Calculated properties

## Hf3ZnN (#63), interstitial phosphorus atom
r²SCAN results
remark: with one N atom pushed out of its site
relaxation volume of one P interstitial: 23.2 Å³

## Hg3CdTe4 (P-43m), interstitial P
r2SCAN+rVV10 results
relaxation volume of one P interstitial: 2.8 Å³
change in total magnetization of the cell upon insertion of one P atom: 0.99 μB

## SrNb8O14 (#55), interstitial phosphorus atom
r²SCAN results
relaxation volume of one P interstitial: 18.4 Å³
change in total magnetization of the cell upon insertion of one P atom: 0.00 μB

## W2N3 (#8), interstitial phosphorus atom
r²SCAN results
relaxation volume of one P interstitial: 14.0 Å³
change in total magnetization of the cell upon insertion of one P atom: 1.37 μB